Computed values

DFT-PBEsol run on orthorhombic AlAs3GaIn [Pmm2, No. 25], uniaxial [001] strain of +1.5%, laterally clamped finished: mean nearest-neighbor separation = 2.500 Å, d_min(As–first shell) = 2.466 Å, d_max from As to its first coordination shell = 2.626 Å
rev-vdW-DF2 run on Cr2SeTe [P4mm], on the lattice of Mn2SeTe finished: mean nearest-neighbor separation = 2.475 Å, avg. NN distance at the Cr site (8 neighbors) = 2.541 Å
DFT-PBE run on cubic SrTiO3 [Pm-3m], +3% uniaxial strain along [001], other dimensions held finished: mean nearest-neighbor separation = 2.146 Å, d_min(Ti–first shell) = 1.971 Å, d_max from Ti to its first coordination shell = 2.030 Å
DFT (LDA) run on Ga4Te2SeS, sheet, -2.4% biaxial strain in its plane finished: mean nearest-neighbor separation = 2.425 Å, thickness excluding van der Waals radii = 5.218 Å, d_min(Te–first shell) = 2.583 Å, d_max from Te to its first coordination shell = 2.607 Å
DFT-PBEsol run on tetragonal InN4Sc2Y [I4/mmm, No. 139], uniaxial [100] strain of +2.25%, laterally clamped finished: mean nearest-neighbor separation = 2.302 Å, d_min(Sc–first shell) = 2.301 Å, d_max from Sc to its first coordination shell = 2.373 Å
DFT-PBE run on rhombohedral AuGe2In2Pt [R-3m, No. 166], uniaxial [11-20] strain of +1.6%, laterally clamped finished: mean nearest-neighbor separation = 2.732 Å, d_min(In–first shell) = 2.769 Å, d_max from In to its first coordination shell = 3.546 Å
DFT (r2SCAN) run on tetragonal CN4Ti5 [I4/m, No. 87], with the lattice vectors of Hf5CN4 finished: mean nearest-neighbor separation = 2.163 Å, avg. NN distance at the Ti site (6 neighbors) = 2.271 Å
DFT-PBEsol run on tetragonal Be12Co [I4/mmm, No. 139], under biaxial strain of -1.5% in the (001) plane, other dimensions fixed finished: mean nearest-neighbor separation = 2.098 Å, d_min(Be–first shell) = 2.035 Å, d_max from Be to its first coordination shell = 2.556 Å